Computed values

LiH2PO4 (lithium phosphate monobasic) [Pna21], n-type carriers by HSE06 + spin-orbit coupling => absolute Seebeck coefficient S(T = 300 K) at doping level N = 1e+18 cm⁻³ -417 uV/K, absolute Seebeck coefficient S(T = 300 K) at doping level N = 1e+19 cm⁻³ -226 uV/K, absolute Seebeck coefficient S(T = 300 K) at doping level N = 1e+20 cm⁻³ -75 uV/K
defect chalcopyrite CdAl2Se4 [I-4] by r²SCAN and r²SCAN+rVV10 (remark: signs depend on the cell's orientation) => ionic contribution to the electro-optic coefficient r41 0.75 pm/V, ionic contribution to the electro-optic coefficient r63 0.28 pm/V, ionic contribution to the electro-optic coefficient r51 -0.01 pm/V, ionic contribution to the electro-optic coefficient r13 -0.06 pm/V
ordered Mg0.5Cd0.5Se0.5S0.5 [R3m], n-type carriers by HSE06 + spin-orbit coupling => absolute Seebeck coefficient S(T = 900 K) at doping level N = 1e+18 cm⁻³ -424 uV/K, absolute Seebeck coefficient S(T = 900 K) at doping level N = 1e+19 cm⁻³ -232 uV/K, absolute Seebeck coefficient S(T = 900 K) at doping level N = 1e+20 cm⁻³ -84 uV/K
BaZn3V2O8(OH)2 [R-3m], n-type carriers by HSE06 + spin-orbit coupling => absolute Seebeck coefficient S(T = 600 K) at doping level N = 1e+18 cm⁻³ -766 uV/K, absolute Seebeck coefficient S(T = 600 K) at doping level N = 1e+19 cm⁻³ -567 uV/K, absolute Seebeck coefficient S(T = 600 K) at doping level N = 1e+20 cm⁻³ -369 uV/K, absolute Seebeck coefficient S(T = 600 K) at doping level N = 1e+21 cm⁻³ -170 uV/K
LiGaCl3 [Pnma] by r²SCAN => one-dimensional rms displacement of Li atoms at 298 K 0.218 Å, one-dimensional rms displacement of Ga atoms at 298 K 0.132 Å, one-dimensional rms displacement of Cl atoms at 298 K 0.154 Å
ScOF (scandium oxide fluoride) [P21/c], at 600 K by r²SCAN => κL,a 3.4 W/m-K, lattice thermal conductivity κl in the b direction 3.2 W/m-K, phonon thermal conductivity parallel to c 3.8 W/m-K
LaMn7O12 [C2/m] by r²SCAN+U (remark: has imaginary modes; may be too low, without LO-TO splitting) => phonon cut-off frequency ν_max 581 cm-1
ordered Sb2Se1.5S1.5 [Pmc21], holes by r²SCAN + spin-orbit coupling (remark: The undoped crystal's own electrons and holes change the coefficient by 10 μV/K or more up to 10¹⁸ per cm³ at 900 K, and the second set's often at heavier doping and lower temperature too. Those values hang on the gap, and on giving electrons and holes the same relaxation time. r2SCAN usually makes a gap too narrow. HSE06 gives these bands a gap of 1.40 eV) => absolute Seebeck coefficient S(T = 600 K) at doping level N = 1e+18 cm⁻³ 679 uV/K, absolute Seebeck coefficient S(T = 600 K) at doping level N = 1e+19 cm⁻³ 481 uV/K, absolute Seebeck coefficient S(T = 600 K) at doping level N = 1e+20 cm⁻³ 284 uV/K, absolute Seebeck coefficient S(T = 600 K) at doping level N = 1e+21 cm⁻³ 105 uV/K
NbSeO5 [P1] by r²SCAN and r²SCAN+rVV10 (remark: signs depend on the cell's orientation) => EO coefficient r21 3.79 pm/V, EO coefficient r63 3.25 pm/V, EO coefficient r61 3.16 pm/V, EO coefficient r42 3.01 pm/V, EO coefficient r41 2.67 pm/V, EO coefficient r62 2.51 pm/V
CdZn4Se5 [I-4m2], holes by HSE06 + spin-orbit coupling => absolute Seebeck coefficient S(T = 600 K) at doping level N = 1e+18 cm⁻³ 593 uV/K, absolute Seebeck coefficient S(T = 600 K) at doping level N = 1e+19 cm⁻³ 396 uV/K, absolute Seebeck coefficient S(T = 600 K) at doping level N = 1e+20 cm⁻³ 209 uV/K, absolute Seebeck coefficient S(T = 600 K) at doping level N = 1e+21 cm⁻³ 75 uV/K
Ba3SrCa2Te6 [C2/m] by r²SCAN+rVV10 (remark: without LO-TO splitting) => ω_max(Γ) 175 cm-1
BiFe(BO3)2 [R-3] by r²SCAN+U => O c-axis RMS displacement at 298 K 0.104 Å, rms displacement of O perpendicular to c at 298 K 0.079 Å
SrAl2S4 (strontium thioaluminate) [Cccm], at 300 K by r²SCAN => median velocity of phonons carrying heat along the best-conducting direction 3.0 km/s, median lifetime of phonons carrying heat along the best-conducting direction 4.3 ps
GeRuSe [Pmn21] by HSE06 + spin-orbit coupling => thermoelectric power of the undoped crystal at 600 K with density-of-states scattering -511 uV/K, thermoelectric power of the undoped crystal at 900 K with density-of-states scattering -452 uV/K
Sm3AuO6 [P-1], holes by HSE => absolute Seebeck coefficient S(T = 300 K) at doping level N = 1e+18 cm⁻³ 645 uV/K, absolute Seebeck coefficient S(T = 300 K) at doping level N = 1e+19 cm⁻³ 447 uV/K, absolute Seebeck coefficient S(T = 300 K) at doping level N = 1e+20 cm⁻³ 256 uV/K, absolute Seebeck coefficient S(T = 300 K) at doping level N = 1e+21 cm⁻³ 105 uV/K
Sr6Y2Al4O15 [C2] by r²SCAN => largest electro-optic tensor element rij 1.94 pm/V, maximum n³r 11.3 pm/V, largest electro-optic n³r normalised to the permittivity along the field 0.53 pm/V
BaInAsO [Pmc21] by r²SCAN + spin-orbit coupling (remark: The undoped crystal's own electrons and holes change the coefficient by 10 μV/K or more up to 10¹⁸ per cm³ at 600 K and up to 10¹⁹ at 900 K, and the second set's often at heavier doping and lower temperature too. Those values hang on the gap, and on giving electrons and holes the same relaxation time. r2SCAN usually makes a gap too narrow. HSE06 gives these bands a gap of 1.08 eV) => Seebeck coefficient Sa of the undoped material at 600 K -591 uV/K, Seebeck coefficient Sa of the undoped material at 900 K -441 uV/K, Seebeck coefficient Sb of the undoped material at 600 K -575 uV/K, Seebeck coefficient Sb of the undoped material at 900 K -437 uV/K, thermopower S (undoped, c direction, 600 K) 481 uV/K, thermopower S (undoped, c direction, 900 K) 384 uV/K
CaCo2Si2 [I4/mmm] by r²SCAN => average linear thermal expansivity at T = 300 K 9.9 ppm/K, mean coefficient of linear thermal expansion from 300 to 1000 K 10.9 ppm/K, fully quasi-harmonic thermal expansion coefficient at 300 K 10.5 ppm/K, electronic thermal expansion coefficient αel 0.1 ppm/K, Grüneisen parameter γ at 300 K 1.38, thermal pressure coefficient γV at 300 K 3.4 MPa/K
Gd2GeCl2 [P-3m1] by r²SCAN+rVV10 => Gd c-axis RMS displacement at 298 K 0.098 Å, rms displacement of Gd perpendicular to c at 298 K 0.085 Å, Ge c-axis RMS displacement at 298 K 0.090 Å, rms displacement of Ge perpendicular to c at 298 K 0.085 Å, Cl c-axis RMS displacement at 298 K 0.105 Å, rms displacement of Cl perpendicular to c at 298 K 0.114 Å
SrMg [Pm-3m] by r²SCAN => phonon cut-off frequency ν_max 171 cm-1, DOS-weighted average phonon frequency ωav 109 cm-1, Debye temperature θD from the average phonon frequency 210 K, maximum phonon gap 0 cm-1, zero-point energy 20.3 meV/atom, constant-volume specific heat capacity at 298 K 0.434 J/(g K)
EuCu2Ge2 [I4/mmm] by r²SCAN => vibrational Helmholtz energy A_vib at 50 K 25 meV/atom, vibrational Helmholtz energy A_vib at 100 K 21 meV/atom, vibrational Helmholtz energy A_vib at 200 K -2 meV/atom, vibrational Helmholtz energy A_vib at 298 K -35 meV/atom, vibrational Helmholtz energy A_vib at 600 K -182 meV/atom, vibrational Helmholtz energy A_vib at 1000 K -436 meV/atom
MgCdSi2As4 [I-4] by r²SCAN => one-dimensional rms displacement of Mg atoms at 298 K 0.115 Å, one-dimensional rms displacement of Cd atoms at 298 K 0.120 Å, one-dimensional rms displacement of Si atoms at 298 K 0.089 Å, one-dimensional rms displacement of As atoms at 298 K 0.094 Å
Zr5Sn3Se [P63/mcm] by r²SCAN => wavenumber shift per unit pressure of the highest-lying mode 3.7 cm-1/GPa, Grüneisen parameter of the highest-frequency mode 1.55, min. Grüneisen γ (modes ≥ 50 cm-1) 1.1, bulk modulus 116 GPa
U(PO4)Cl [Cmcm] by r²SCAN+U and HSE06 => ε_inf 3.53, ionic dielectric constant ε_ion 9.84, n 1.88, double refraction 0.203, normal-incidence reflectance below the band gap 0.093, αel 11.9 Å³ per formula unit
CaMgS2 [R-3m] by r²SCAN (remark: without LO-TO splitting) => ω_max(Γ) 317 cm-1
Ga4B6O15 [R3] by r²SCAN => ordinary refractive index 1.645, refractive index for light polarized along the c axis 1.707
In3GeO6 [Cmc21] by HSE06 + spin-orbit coupling => thermopower S (undoped, c direction, 300 K) -2 uV/K, thermopower S (undoped, c direction, 600 K) -4 uV/K, thermopower S (undoped, c direction, 900 K) -6 uV/K
CdCl2 [R-3m] by r²SCAN+rVV10 => % change in a per 1% change in cell volume 0.14, percent change in lattice parameter c per 1% change in volume 0.72
BaSr2CaSb2O [I4mm] by r²SCAN and r²SCAN+rVV10 => ε_inf 7.52, ionic dielectric constant ε_ion 9.99, n 2.74, double refraction 0.077, normal-incidence reflectance below the band gap 0.217, αel 35.2 Å³ per formula unit
Ba3Hf2MoO9 [C2/m] by r²SCAN+U => phonon cut-off frequency ν_max 809 cm-1, DOS-weighted average phonon frequency ωav 290 cm-1, Debye temperature θD from the average phonon frequency 557 K, maximum phonon gap 58 cm-1, zero-point energy 54.0 meV/atom, constant-volume specific heat capacity at 298 K 0.306 J/(g K)
NiCoRhO4 [P4122] by r²SCAN+U => volume 10.6 Å³ per atom
ZnInGaSe2S2 [P1] by HSE => ε_inf 5.75, n 2.40, double refraction 0.031, normal-incidence reflectance below the band gap 0.169, αel 25.0 Å³ per formula unit